DFT results

At the transition-state theory on optB88-vdW//r2SCAN+rVV10 level, the reaction N-H* + MoO2Cl2 → N-MoO2Cl* + HCl at a full inhibitor layer of butyltrihydroxysilane (bound by Si(nBu)(OH)3 + NH2* → SiC4H11O3* + NH3; 3.4 per nm²) on amorphous Si<sub>3</sub>N<sub>4</sub> with surface densities of 4.3 NH<sub>2</sub> and 4.3 NH per nm² (1.16 nm² cell, gas at 10 Pa) (remark: not checked against measurements; an unconfirmed saddle; its edge-sharing tetrahedra may be unusually reactive; one patch of a glass that a learned potential made; other bonds change too; the separated products may be too high; the slab has a lower form; with estimated vibrations) shows a base-10 logarithm of the per-site net rate in s⁻¹ at 250 °C, assuming no competing reactions of -16.8, a base-10 logarithm of the per-site net rate in s⁻¹ at 400 °C, assuming no competing reactions of -13.3 and a base-10 logarithm of the per-site net rate in s⁻¹ at 550 °C, assuming no competing reactions of -11.0. At the transition-state theory on r2SCAN+rVV10 level, the reaction MoOF4 → MoOF3* + F* (opening one of the surface's Si-O bonds) on a-SiO<sub>2</sub> with a surface OH coverage of 4.1 per nm² (1.45 nm² cell, gas at 10 Pa) (remark: this method missed its lab check on sticking probabilities; one patch of a glass that a learned potential made; the product can fall back, so it assumes a further step that takes 1 s; the slab has a lower form; with estimated vibrations) shows a base-10 logarithm of the per-site net rate in s⁻¹ at 150 °C, assuming no competing reactions of 1.9, a base-10 logarithm of the per-site net rate in s⁻¹ at 250 °C, assuming no competing reactions of 0.4, a base-10 logarithm of the per-site net rate in s⁻¹ at 350 °C, assuming no competing reactions of -1.8 and a base-10 logarithm of the per-site net rate in s⁻¹ at 450 °C, assuming no competing reactions of -3.5. At the transition-state theory on rev-vdW-DF2//r2SCAN+rVV10 level, the reaction HfCl4 → HfCl3* + Cl* at a full inhibitor layer of 3-hexyne (bound by hexyne → C6H9* + ½ H2; 3.2 per nm²) on clean Ru(0001) surface (1.57 nm² cell, gas at 10 Pa) (remark: not checked against measurements; an unconfirmed saddle; the product can fall back, so it assumes a further step that takes 1 s; with estimated vibrations) shows a base-10 logarithm of the per-site net rate in s⁻¹ at 150 °C, assuming no competing reactions of -19.6, a base-10 logarithm of the per-site net rate in s⁻¹ at 250 °C, assuming no competing reactions of -18.4 and a base-10 logarithm of the per-site net rate in s⁻¹ at 350 °C, assuming no competing reactions of -17.5. At the transition-state theory on HSE06-D3(BJ)//r2SCAN+rVV10 level, the reaction C10H23OSi* + H* → C10H24OSi at a full inhibitor layer of (dimethylamino)dimethyl(octyl)silane (bound by SiMe2(nOct)(NMe2) + H* → SiC10H23* + C2H7N; 2.7 per nm²) on a-Al<sub>2</sub>O<sub>3</sub> with a surface OH coverage of 7.2 per nm² (1.11 nm² cell) (remark: r2SCAN+rVV10 missed its lab check on layers' densities and losses; crowded by its periodic images; one patch of a glass that a learned potential made; the loss may only thin the layer; the slab has a lower form) shows a base-10 logarithm of the per-site net rate in s⁻¹ at 150 °C, assuming no competing reactions of -2.2, a base-10 logarithm of the per-site net rate in s⁻¹ at 250 °C, assuming no competing reactions of 2.3, a base-10 logarithm of the per-site net rate in s⁻¹ at 350 °C, assuming no competing reactions of 5.3 and a base-10 logarithm of the per-site net rate in s⁻¹ at 450 °C, assuming no competing reactions of 7.4.